crystal; system; functional; normal component of the TiO kinetic energy after 9.19 fs [eV]; normal component of the TiO kinetic energy after 19.46 fs [eV]; normal component of the TiO kinetic energy after 30.88 fs [eV]; normal component of the TiO kinetic energy after 44.63 fs [eV]; normal component of the TiO kinetic energy after 61.09 fs [eV]; normal component of the TiO kinetic energy after 83.55 fs [eV]
initially bare TiN(100), then modified (N replaced by 2 O: 11.2 per nm²); recoil ejection of TiO from the surface, kick along the outward normal to the group TiO as a whole with ligands that it shared with its neighbours, which has 4 Ti-O and 2 O-Ti bonds to the surface and whose Ti lies 0.44 Å below the highest atom, 0.71 nm² cell at 0 K, one trajectory after a recoil of 11.08 eV; r2SCAN molecular dynamics; 9.76; 7.86; 5.66; 3.65; 2.13; 1.25